DFT results

A defect pair of a substitutional Ag impurity and a H interstitial defect (Ag_Si–Hᵢ) in c-Si (charge +1, spin 1/2, about C1 symmetry, nucleus: Si with 3 Si at 2.32 to 2.35 Å and 1 Ag at 2.52 Å, with the most spin) was studied in DD-PBE0 on HSE06 geometries, where its net unpaired spin inside the atomic Voronoi polyhedron equals 0.268 electrons.